Compound & Symmetry & Method & Absorption cross section per unit volume of a small sphere in water from 400 to 700 nm [μm²/μm³] & Absorption cross section per unit volume of a small sphere in water from 700 to 1350 nm [μm²/μm³] \\
\hline
Al$_3$CuGe$_2$ScY$_2$ & Amm2, no. 38 & r²SCAN & 13 & 3.7 \\
Al$_4$Au$_4$Mg$_5$ & I4/m, no. 87 & r²SCAN & 11 & 2.3 \\
Al$_7$Ca$_2$Cu$_2$La & R$\bar{3}$m, no. 166 & r²SCAN & 15 & 4.4 \\
Au$_2$CaLa & P2$_1$/m, no. 11 & r²SCAN & 30 & 6.7 \\
Al$_4$Ga$_4$Mg$_5$ & I4/m, no. 87 & r²SCAN & 7.0 & 2.8 \\
Al$_9$La$_2$Rh$_3$ & Cmcm, no. 63 & r²SCAN & 10 & 4.4 \\
CaSi & Pnma, no. 62 & r²SCAN & 12 & 5.5 \\
AuPdPt$_2$ & R$\bar{3}$m, no. 166 & r²SCAN & 15 & 2.9 \\
F$_{12}$RbTl$_4$ & Im$\bar{3}$m, no. 229 & r²SCAN & 0.87 & 36 \\
Pt$_5$Zn & Cmmm, no. 65 & r²SCAN & 12 & 2.6 \\
Ga$_2$LaRu$_2$ & I4/mmm, no. 139 & r²SCAN & 14 & 4.0 \\
Au$_2$La$_5$Pd & Pbam, no. 55 & r²SCAN & 26 & 4.8 \\
Ni$_3$P$_4$Sc$_2$ & P$\bar{4}$m2, no. 115 & r²SCAN & 16 & 5.9 \\
Sr3Ni4Ge4 & Immm & r²SCAN & 28 & 6.9 \\
IrLa$_4$STe$_2$ & P2/m, no. 10 & r2SCAN+rVV10 & 9.2 & 11 \\
AsMnRh$_2$ & Immm, no. 71 & r²SCAN & 12 & 5.3 \\